First-principles data

tetragonal Nb$_{5}$W$_{2}$ [I4/mmm, tetragonal]
functional: r²SCAN
lattice constant a: 3.241 Å
lattice constant c: 23.04 Å

monoclinic CaGe$_{3}$S$_{4}$ [Pm, monoclinic], Cu-on-Ca substitution, 1 out of 4
functional: rVV10
lattice constant a: 4.141 Å
lattice constant b: 3.803 Å
lattice constant c: 11.33 Å
mean distance from the doped site to its 6 nearest neighbours: 2.748 Å
change in volume per atom: -0.449 %

Cr4VTe8 [P-3m1], Ti substituting for Cr (8-fold site), 1 in 8
functional: GGA-PBEsol
lattice constant a: 7.819 Å
lattice constant c: 5.836 Å
mean distance from the doped site to its 8 nearest neighbours: 2.767 Å
change in volume per atom: 0.691 %

tetragonal MgIr$_{3}$ [I4/mmm, tetragonal]
functional: r²SCAN
lattice constant a: 3.860 Å
lattice constant c: 7.728 Å

orthorhombic Pt$_{5}$NiAs [Pmmm, orthorhombic], Si-on-As substitution, 1 out of 4
functional: GGA-PBEsol
lattice constant a: 3.861 Å
lattice constant b: 3.859 Å
lattice constant c: 7.066 Å
mean distance from the doped site to its 8 nearest neighbours: 2.460 Å
change in volume per atom: -0.958 %

monoclinic Sn$_{2}$Si$_{4}$C$_{3}$Ge$_{3}$ [Pm, monoclinic]
functional: r²SCAN
lattice constant a: 6.665 Å
lattice constant b: 3.238 Å
lattice constant c: 9.282 Å

BaSr2Ga2Al3 [P63/mmc]
functional: r²SCAN
lattice constant a: 5.797 Å
lattice constant c: 14.40 Å

trigonal MgGa$_{2}$SnO$_{6}$ [P$\bar{3}$m1, trigonal]
functional: r²SCAN
lattice constant a: 3.145 Å
lattice constant c: 13.80 Å

monoclinic Sb$_{8}$Se$_{3}$ [C2/m, monoclinic], Br-on-Se substitution (3-fold site), 1 out of 9
functional: r2SCAN+D3(BJ)
lattice constant a: 7.331 Å
lattice constant b: 4.252 Å
lattice constant c: 21.02 Å
mean distance from the doped site to its 3 nearest neighbours: 3.094 Å
change in volume per atom: 1.342 %

OsGa2 [Fddd]
functional: r²SCAN
lattice constant a: 4.718 Å
lattice constant b: 8.257 Å
lattice constant c: 8.706 Å

Cs4SSe [R-3m]
functional: r²SCAN
lattice constant a: 5.870 Å
lattice constant c: 28.78 Å

NaCl-type CdSe, Sb-on-Se substitution, 1 out of 27
functional: r²SCAN
lattice constant a: 5.701 Å
mean distance from the doped site to its 6 nearest neighbours: 2.933 Å
change in volume per atom: 0.802 %